Simulation summary

With r2SCAN, we obtain for SrCu5In (I-4m2) a spectral width of the indefinite-permittivity range of 0.00 eV and an average interband contribution to Im(ε) in the 800–2500 nm range of 45.
With r2SCAN, we obtain for CaRh3Zn2 (P6/mmm) a dNN(Rh–Zn) of 2.53 Å and a dNN(Ca–Zn) of 3.12 Å.